Simulation summary

## VRhAs (P-62m)
r2SCAN results
plasma frequency: 0.33 eV
rms Fermi velocity: 0.84 ×10⁵ m/s
resistivity times mean free path: 401 ×10⁻¹⁶ Ω m²
lowest plasma frequency: 0.32 eV
highest plasma frequency: 0.34 eV
resistivity times mean free path along best axis: 382 ×10⁻¹⁶ Ω m²